Simulation summary

InGa₂P₃ (indium gallium phosphide) (I-4m2) | DFT (r2SCAN) | calculated smallest direct gap 1.614 eV